Within hybrid DFT (HSE06), a randomly mixed alloy of HfSe1.5S1.5 (P21/m) is found to have a gaps to the conduction edge at other points (zone-boundary point k = (0.5, 0, −0.5)) of 1.59 eV and a gaps to the conduction edge at other points (zone-boundary point k = (0, 0, 0.5)) of 1.63 eV.

A random alloy of Cu2MgSiSe3.583S0.417 (Pmn21) was studied in hybrid DFT (HSE06), where its gaps to the conduction edge at other points (near k = (0, 0, 0.39)) equals 2.55 eV.

A randomly mixed alloy of IrAs2.25P0.75 (Im-3) was studied in hybrid DFT (HSE06), where its gaps to the conduction edge at other points (near k = (0.28, 0, 0)) equals 0.81 eV and its gaps to the conduction edge at other points (H) equals 1.23 eV.

A random alloy of BiSb3GeTe7 (P-3m1) was studied in hybrid DFT (HSE06), where its gaps to the conduction edge at other points (L) equals 0.80 eV, its gaps to the conduction edge at other points (near k = (0.34, 0, 0.32)) equals 0.87 eV and its gaps to the conduction edge at other points (near k = (0, 0.15, 0.13)) equals 1.02 eV.